First-principles data

crystal & space group & functional & result \\
\hline
In₄AlSb₂P₃ & Cm, monoclinic & r2SCAN+D3(BJ) & E_f -0.31 eV per atom \\
InGaAlSbP₄ & Pm, monoclinic & HSE06 hybrid DFT & computed bandgap 0.00 eV \\